formula, symmetry, functional, result
tetragonal Ga2Hf2Sc, P4/mbm, DFT (r2SCAN), elastic constant C11 200 GPa; elastic constant C12 62.0 GPa; elastic constant C13 88.0 GPa; elastic constant C33 160 GPa; elastic constant C44 102 GPa; elastic constant C66 80.3 GPa
MgInMoO4, Imma, r²SCAN+U, elastic constant C11 256 GPa; elastic constant C12 102 GPa; elastic constant C13 125 GPa; elastic constant C22 197 GPa; elastic constant C23 116 GPa; elastic constant C33 239 GPa
NaReH2Cl8, P-1, r²SCAN+rVV10, elastic constant C44 2.9 GPa; elastic constant C55 7.8 GPa; elastic constant C66 3.7 GPa; elastic constant C14 -0.8 GPa; elastic constant C15 0.6 GPa; elastic constant C16 -1.2 GPa
orthorhombic AlLa2Pt9, Cmmm, DFT (r2SCAN), elastic constant C11 263 GPa; elastic constant C12 136 GPa; elastic constant C13 134 GPa; elastic constant C22 275 GPa; elastic constant C23 125 GPa; elastic constant C33 335 GPa
monoclinic La4PSeTe2, P2/m, r²SCAN+rVV10, elastic constant C44 55.2 GPa; elastic constant C55 54.4 GPa; elastic constant C66 39.1 GPa; elastic constant C15 -24.1 GPa; elastic constant C25 24.4 GPa; elastic constant C35 -0.2 GPa
rhombohedral PtS8Sn3, R-3m, r²SCAN+rVV10, elastic constant C11 148 GPa; elastic constant C12 35.5 GPa; elastic constant C13 10.3 GPa; elastic constant C33 29.0 GPa; elastic constant C44 8.6 GPa; elastic constant C14 3.0 GPa
monoclinic CLi2O3, -, DFT (r2SCAN), elastic constant C11 141 GPa; elastic constant C12 61.0 GPa; elastic constant C13 45.2 GPa; elastic constant C22 160 GPa; elastic constant C23 29.7 GPa; elastic constant C33 54.3 GPa
monoclinic P2Sc6Se3Si, C2/m, DFT (r2SCAN), elastic constant C11 193 GPa; elastic constant C12 35.7 GPa; elastic constant C13 39.5 GPa; elastic constant C22 168 GPa; elastic constant C23 67.6 GPa; elastic constant C33 162 GPa